Calculated properties

[HISS] AlN, vacancy-Si pair (VAl–SiAl), total magnetic moment 3 μB for q = +1 and 2 μB for q = 0 (remark: the spin is unsure; such barriers missed their lab check, and real ones can be far lower): Marcus barrier for valence-band hole capture by the 0 charge state = 0.34 eV
[RPBE on r²SCAN geometries] surface obtained by adding 10.2 Cl atoms per nm² to pristine Si(100) with tilted dimers in p(2×2) order, one impact of a neutral 50 eV Ar atom, at normal incidence, aiming point 0.1 Å from the highest-lying atom (Cl), impact line 0.10 Å from Cl 1.0 Å higher than the top and 1.68 Å from Si at the top, slab temperature 0 K (remark: not checked against measurements; not converged with the k-mesh; a longer run might end differently; one trajectory, not a mean): reaction energy for initial slab + free projectile → relaxed slab + outgoing species at rest = 5.80 eV
[LAK on r²SCAN geometries] F-43m phase of InAs with Hg-for-In substitution at 6.25% of the In positions (doping level 1.1×10²¹ cm⁻³), neutral dopants in a periodic supercell, lattice constants fixed at the undoped r2SCAN+rVV10 values, without SOC (remark: the same calculation in HSE06 missed its lab check): calculated energy gap change due to doping, between the band edges of host character = -0.142 eV
[rev-vdW-DF2//r²SCAN+rVV10] otherwise clean 2×1 surface of fully strained Si₀.₅Ge₀.₅(001) on Si, in-plane strain −2.0%, reaction SH* → S* + H* (decomposition of an adsorbed fragment; the group's H moves to a surface Si atom that is two bonds from its site) at the two atoms of one dimer (Si-SH and Si-H), A = 2.36 nm² per surface cell (remark: r2SCAN+rVV10 missed its lab check on barriers; one random arrangement of the alloy; the reference surface relaxed to a lower form): activation energy = 0.58 eV, ΔE‡_rev = 0.39 eV
[LAK on r²SCAN geometries] In-Ga-O in the amorphous phase (In:Ga at. ratio 1:5), O atom (bonded to 3 Ga; to 1 In and 3 Ga without the defect; 2.74 Å from the defect) at an O vacancy (charge +2; the missing O was bonded to 3 Ga; nearest metals Ga at 2.1 Å, Ga at 2.4 Å, Ga at 3.0 Å, Ga at 3.1 Å and Ga at 3.6 Å) (remark: such values missed their lab check; a learned potential made the glass; includes a lasting rearrangement of the glass): C_Q(¹⁷O) = 5.00 MHz
[PBEsol on HSE06 geometries] monoclinic ZrO₂, Ti-Sc pair (TiZr–ScZr), charge 0, spin 1/2, about C1 symmetry, nucleus: O with 2 Zr at 2.18 to 2.26 Å and 1 Sc at 2.19 Å, with the most spin (remark: a lower, rearranged state exists): isotropic part of the ¹⁷O hyperfine tensor = -20.1 MHz, ¹⁷O anisotropic hfi parameter (A∥ − a)/2 = -77.1 MHz, ¹⁷O CQ = -8.33 MHz, net spin within the atom's Voronoi cell = 0.529 electrons
[optB88-vdW//rev-vdW-DF2] the reaction AlHCl2* → AlHCl* + Cl* on Al-terminated Ni2Al3(10-11) (remark: this method puts whole depositions too far uphill): ΔE_rxn (species adsorbed separately) = 0.00 eV
[HSE06] rutile TiO₂ in P4₂/mnm, no. 136, Zn at the Ti position (ZnTi), charge -1, spin 1/2, about Cs symmetry, nucleus: Ti with 6 O at 1.85 to 2.09 Å, 2.09 Å from the atom with the most spin (remark: this charge is never the stable one): ⁴⁷Ti hyperfine matrix eigenvalue with the smallest absolute value = 2.82 MHz, intermediate-magnitude principal value of the ⁴⁷Ti hyperfine tensor = 3.25 MHz, ⁴⁷Ti hyperfine matrix eigenvalue with the largest absolute value = 3.55 MHz, a_iso^core(⁴⁷Ti) = -1.20 MHz
[DD-r²SCAN + one-dimensional multiphonon theory with HSE06 coupling] CuAu-I ordered InGaAs2 in P-4m2, Re on Ga's site, net spin 1 μB at charge +1 and 0 μB at charge 0 (remark: other routes probably dominate; such values missed their lab check badly, and real capture can be far faster): σn(T = 300 K) for direct multiphonon capture of an electron at a defect of charge +1 = 1.2e-20 cm², σp (direct multiphonon, 300 K, q = 0) = 1.4e-23 cm²
[binary-encounter-Bethe (BEB) theory on G0W0 levels//ωB97X-D3(BJ)] gaseous HfI(NMe2), name: (dimethylamido)iodohafnium (remark: not checked against measurements): total electron-impact ionization cross section at 50 eV = 19.9 Å², total electron-impact ionization cross section at 70 eV = 20.0 Å², total electron-impact ionization cross section at 100 eV = 18.7 Å², total electron-impact ionization cross section at 200 eV = 14.1 Å², total electron-impact ionization cross section at 500 eV = 7.97 Å², total electron-impact ionization cross section at 1000 eV = 4.76 Å²
[RPBE ΔSCF on r²SCAN+rVV10 geometries] pristine copper (111) substrate, N atom (bonded to O and Co, and to 2 Cu of the surface) of intact adsorbed Co(CO)3(NO), areal coverage of 1.14 per square nanometer (remark: not checked against measurements): N 1s BE shift (adsorbate-free surface WF added, ref. N bound to O and Co in Co(CO)₃(NO) gas) = -5.15 eV
[r²SCAN on HSE06 geometries] HfZrO4 in Pc, W on Hf's site next to a vacancy of Zr, polar orthorhombic phase, Hf and Zr in alternate (001) planes, charge -1, spin 1/2, about C1 symmetry, nucleus: Hf with 7 O at 2.01 to 2.29 Å, 4.18 Å from the atom with the most spin (remark: this charge is never the stable one): net spin within the atom's Voronoi cell = 0.007 electrons
[r2SCAN] amorphous In-Ga-Zn oxide (In:Ga:Zn = 4:1:1), Zn atom (bonded to 4 O; 3.54 Å from the defect) at interstitial H (charge +1; as a hydroxyl; nearest metals Ga at 2.7 Å, In at 2.7 Å, In at 2.8 Å, In at 2.9 Å and In at 3.0 Å) (remark: not checked against measurements; a learned potential made the glass; includes a lasting rearrangement of the glass; without the cell's charged background, about 0.2 eV higher per unit of positive charge; with the core hole its sign may differ): Zn 1s XPS binding energy shift (initial-state approximation) referenced to the mean of all Zn sites in the defect-free film = -0.11 eV, initial-state Zn 1s core-level binding energy shift relative to the same atom in the defect-free structure = -0.23 eV
[CCSD(T)//ωB97X-D3(BJ)] the gas-phase dissociation SeCl(OtBu) → SeCl + OtBu (remark: not checked against measurements): bond dissociation energy at 0 K = 2.50 eV
[LAK on r²SCAN geometries] amorphous In-Ga oxide (In:Ga = 1:2), O atom (bonded to 3 Ga; 2.57 Å from the defect) at interstitial H (charge -1; as a hydroxyl; nearest metals Ga at 2.5 Å, Ga at 2.6 Å, In at 2.6 Å, Ga at 2.8 Å and In at 2.8 Å) (remark: such values missed their lab check; a learned potential made the glass; metals trap two of the electrons, and in HSE06 such forms are almost never as stable as charge +1; includes a lasting rearrangement of the glass): C_Q(¹⁷O) = 3.89 MHz
[LAK on r²SCAN geometries] amorphous multicomponent oxide with In, Ga and Zn cations in a mole ratio of 1:1:2, O atom (bonded to 1 In, 1 Ga and 2 Zn; 3.74 Å from the defect) at an O vacancy (charge +2; the missing O was bonded to 2 In and 2 Zn; nearest metals Zn at 1.8 Å, In at 2.3 Å, In at 2.3 Å, Zn at 2.8 Å and Ga at 3.3 Å) (remark: such values missed their lab check; a learned potential made the glass; the sign means little, as η is near 1): C_Q(¹⁷O) = -3.54 MHz
[r²SCAN+rVV10//rev-vdW-DF2] CH₂CHCHN(CH₂)CH₂* dissociation to CH₂NCH₂* and CH₂CHCH* on the Si-terminated NiSi₂(111) surface at a precoverage of 7.8 O nm⁻², in-plane cell area 1.15 nm² (remark: the same calculation in rev-vdW-DF2 missed its lab check on clean surfaces' barriers; the surface itself rearranges; the layer rearranges into a lower form than its reference; an adsorbed state may be short-lived; the layer has a lower arrangement that the search missed; counts from the reactant's rearranged layer; the search may have missed a lower arrangement of the layer; may include a further rebuilding of the surface): intrinsic activation energy of the surface step, from the adsorbed reactant = 1.53 eV
[r2SCAN] amorphous multicomponent oxide with In, Ga and Zn cations in a mole ratio of 10:1:1, O atom (bonded to 3 In; 2.70 Å from the defect) at an O vacancy (charge +2; the missing O was bonded to 4 In; nearest metals In at 2.3 Å, In at 2.5 Å, In at 2.5 Å, In at 3.1 Å and In at 3.6 Å) (remark: such values missed their lab check; a learned potential made the glass): C_Q(¹⁷O) = 4.99 MHz, ηQ = 0.13
[PBE0-D3(BJ)//ωB97X-D3(BJ)] an intermediate of the gas-phase ligand exchange Rh(CH3)2Cl + Al(CH3)3 → Rh(CH3)3 + Al(CH3)2Cl, singlet, with both the old and the new bonds (remark: not checked against measurements): 298 K enthalpy referenced to the isolated reactants = -182.2 kJ mol⁻¹
[BEEF-vdW + harmonic transition-state theory on rescaled rev-vdW-DF2 geometries and vibrations] outward diffusion of N at the Ru(10-11) surface, the most weakly bound atom of an adsorbed layer of 10.6 N atoms/nm² (7 per cell), with the others left on the surface, from its most stable site 2.15 to 4.3 Å deep to that up to 2.15 Å deep (remark: not checked against measurements): log₁₀(k/s⁻¹) at 200 °C = 5.8, log₁₀(k/s⁻¹) at 300 °C = 7.1, log₁₀(k/s⁻¹) at 400 °C = 7.9
[ωB97X-D3(BJ)] gas-phase formation of IrHCl₂ and SiHCl₃ from IrCl₃ and SiH₂Cl₂ via ligand exchange: transition-state entropy at 298 K and 1 bar relative to the separated reactants, triplet path, step 2 of 2 = -186.8 J/(mol K), ZPE contribution to the activation enthalpy ΔH‡ relative to separated reactants, triplet path, step 2 of 2 = 3.2 kJ mol⁻¹
[LDA on r²SCAN+rVV10 geometries] Pca2_1 Hf₀.₅Zr₀.₅O₂ (010) slab in vacuum (6 cation layers), c-axis polar, Hf and Zr planes alternating, 2×1 supercell, no adsorbates, 2 Y replacing Hf plus 1 O vacancy per 53 Å² cell, dopants in the mid-film layers (remark: not checked against measurements; includes a rearrangement of a face): dopant formation energy with bixbyite Y₂O₃ as source and monoclinic HfO₂ as sink = -0.198 eV per Y, absolute change in vacuum-level offset upon doping = 0.10 eV
[TASK] V_N + O near the Al₂O₃/Al₀.₂₅Ga₀.₇₅N(0001) interface, 1.5 Å from the Al₂O₃/Ga-face Al₀.₂₅Ga₀.₇₅N(0001) interface (interface 1), on the Al₀.₂₅Ga₀.₇₅N side (remark: one site in one model; one charge is only metastable; the same calculation in HSE06 missed its lab check): thermodynamic charge transition level ε(+1/0) referenced to the Al₀.₂₅Ga₀.₇₅N valence band maximum = 4.05 eV
[r2SCAN] initially bare Ge(100), with buckled dimers (p(2×2)), then modified (added HBr: 3.1 per nm²), recoil ejection of Br from the surface, kick along the outward normal to the Br atom, which has 1 Br-Ge bond to the surface and is outermost, 1.28 nm² cell at 0 K: d(Br–Ge) for the bond to the surface before the kick = 2.34 Å, Bader partial charge on the recoil bromine atom before it is kicked = -0.45 e